{"compound": "ordered Sn0.5Ge0.5", "space_group": "P3m1", "system": "point defect As_Ge (site 2 of 3), 1 out of 12", "method": "DFT (PBE)", "density of states within about 0.4 eV of the Fermi level [states/eV per atom]": 0.196}
{"compound": "ordered Sn0.375Ge0.125Si0.5C", "space_group": "R3m", "method": "PET-OMat-S (machine-learned potential)", "bulk modulus [GPa]": 162}
{"compound": "MoSSe", "system": "2D sheet", "method": "HSE06@PBE", "calculated widest gap near the Fermi level [eV]": 1.959, "calculated gap between filled and empty levels [eV]": 1.959}
{"compound": "ordered Hg0.5Zn0.5Se0.5Te0.5", "space_group": "R3m", "system": "point defect Hg_Se^{×}, 28-site supercell", "method": "hybrid DFT (HSE06)", "remark": "doubtful: the step to a band edge, which was taken from another method's bands, may not hold here", "calculated widest gap near the Fermi level [eV]": 1.280, "calculated gap between filled and empty levels [eV]": 0.000}
{"compound": "PtGe2(010) surface", "space_group": "Pnnm", "system": "slab thickness = 9.3 Å", "method": "DFT (r2SCAN)", "remark": "doubtful: it includes the strain energy of another functional's geometry", "surface energy [J/m2]": 1.3}
{"compound": "ordered ZnSe0.5Te0.25S0.25", "space_group": "I-42m", "method": "Stillinger-Weber (force field)", "volume [Å³/atom]": 24}
{"compound": "YScN2(110) surface", "space_group": "P4/mmm", "system": "slab thickness = 11.8 Å", "method": "SevenNet-l3i5 (machine-learned potential)", "surface energy [J/m2]": 0.9}
{"compound": "spinel CdIn2O4", "space_group": "Fd-3m", "system": "point defect V_In^{×}, 28-atom cell, chemical potentials of the pure elements", "method": "PET-OMat-S (machine-learned potential)", "formation energy [eV]": 8.2}
{"compound": "Al6As2PSb3", "space_group": "Cm", "method": "PBE+D3(BJ)", "electron effective mass [m_e]": 0.12}
{"compound": "Nb2ZrC3", "space_group": "P-3m1", "method": "DFT (PBE)", "density of states within about 0.4 eV of the Fermi level [states/eV per atom]": 0.317}
{"compound": "GaAlIn2O6", "space_group": "Cm", "method": "MACE-MPA-0 (machine-learned potential)", "volume [Å³/atom]": 12}
{"compound": "Ni3Fe", "space_group": "Pmmn", "method": "DFT (PBE)", "magnetic moment [μB/atom]": 1.2, "experimental value": "Ni3Fe (Cu3Au type, Pm-3m): saturation moment per atom 1.2 μB (ordered, approximate)"}
{"compound": "HfSnTe4", "space_group": "Imma", "system": "Cl substituting for Te (next to 2 Hf and 1 Sn), 12.5% Cl", "method": "DFT (PBEsol)", "density of states within about 0.4 eV of the Fermi level [states/eV per atom]": 0.403}
{"compound": "wurtzite InSb(11-20) surface", "system": "slab thickness = 6.9 Å", "method": "DFT (LDA)", "calculated smallest direct gap [eV]": 1.021, "experimental value": "bulk InSb (cubic, F-43m): band gap 0.18 eV (300 K)"}
{"compound": "AgCuAu2Sn2(100) surface", "space_group": "Immm", "system": "slab thickness = 8.1 Å", "method": "DFT (PBE)", "work function [eV]": 4.4}
{"compound": "ordered Ge0.25Si0.75(010) surface", "space_group": "Imm2", "system": "H-passivated thin film, t = 19.2 Å", "method": "DFT (PBEsol)", "distance between the film's outermost nuclei other than H [Å]": 16.72, "shortest distance between two atoms other than H [Å]": 2.341}
{"compound": "ZrTaC2", "space_group": "R-3m", "system": "point defect Ti_Ta, 1 out of 7", "method": "DFT (PBEsol)", "lattice constant a [Å]": 3.206, "lattice constant c [Å]": 15.79, "mean distance from the doped site to its 6 nearest neighbours [Å]": 2.222, "change in volume per atom [%]": -0.462}
{"compound": "beta-MoSi2(11-20) surface", "space_group": "P6222", "system": "slab thickness = 3.8 Å", "method": "DFT (PBEsol)", "work function [eV]": 4.5, "experimental value": "MoSi2 (I4/mmm): work function 4.73 eV"}
{"compound": "MnP2GeSe6", "space_group": "C2", "system": "2D sheet, 2L", "method": "rev-vdW-DF2", "mean distance to the nearest neighbour [Å]": 2.335, "height between the outermost atoms [Å]": 10.17, "mean spacing of the layers [Å]": 6.718}
{"compound": "Ge2N2O(010) surface", "space_group": "Cmc21", "system": "slab thickness = 8.8 Å", "method": "WC", "calculated band gap [eV]": 1.5}
{"compound": "Ti3Cr2N5", "space_group": "R-3m", "method": "DFT (PBEsol)", "remark": "not the ground state", "density of states within about 0.4 eV of the Fermi level [states/eV per atom]": 0.508, "spin polarisation near the Fermi level [%]": 20.77, "largest spin moment on one atom [μB]": 2.378}
{"compound": "ordered Sn0.5Ge0.5S", "space_group": "Pmn21", "method": "rev-vdW-DF2", "lattice constant a [Å]": 3.850, "lattice constant b [Å]": 10.92, "lattice constant c [Å]": 4.331}
{"compound": "Ti4InC2Sb(11-20) surface", "space_group": "P-6m2", "system": "slab thickness = 4.8 Å", "method": "DFT (PBE)", "work function [eV]": 4.0}
{"compound": "MnWO4", "space_group": "P2/c", "system": "(001) surface, 5.0 Å film", "method": "DFT (PBEsol)", "surface energy [J/m2]": 0.9}
{"compound": "CoNiAs2(11-20) surface", "space_group": "P-3m1", "system": "slab thickness = 3.6 Å", "method": "MACE-MPA-0 (machine-learned potential)", "surface energy [J/m2]": 0.7}
{"compound": "AlGaCO", "space_group": "Pm", "method": "r2SCAN+D3(BJ)", "remark": "doubtful: it includes the strain energy of another functional's geometry", "energy of mixing from Ga2CO and Al2CO in the R3m structure [meV/atom]": -12.16}
{"compound": "ordered Cd0.5Hg0.5Se", "space_group": "P-4m2", "system": "point defect Al_Hg, 25% Al-doped, under +0.5% (001) epitaxial strain", "method": "DFT (PBE)", "lattice constant a [Å]": 4.435, "lattice constant c [Å]": 6.102, "mean distance from the doped site to its 4 nearest neighbours [Å]": 2.495, "change in volume per atom [%]": -1.288}
{"compound": "SnSi5C6", "space_group": "P3m1", "system": "point defect Si_Sn^{×}, 48-atom cell, chemical potentials of the pure elements", "method": "r2SCAN+rVV10", "remark": "doubtful: it includes the strain energy of another functional's geometry", "formation energy [eV]": -3.4}
{"compound": "RbNiCl3", "space_group": "P63/mmc", "method": "hybrid DFT (HSE06)", "calculated band gap [eV]": 4.2}
{"compound": "PtCu2", "space_group": "I4/mmm", "method": "DFT (PBE)", "calculated band gap [eV]": 0.0}
{"compound": "ordered GaSe0.75S0.25", "space_group": "Imm2", "system": "point defect V_Se^{×} (site 1 of 3), 32-atom cell, chemical potentials of the pure elements", "method": "SevenNet-0+D3(BJ) (machine-learned potential)", "formation energy [eV]": 2.3}
{"compound": "InGa2Al3N6", "space_group": "Cm", "system": "point defect V_Al^{×} (site 3 of 3), 36-atom cell, chemical potentials of the pure elements", "method": "DFT (LDA)", "remark": "doubtful: it includes the strain energy of another functional's geometry", "formation energy [eV]": 9.7}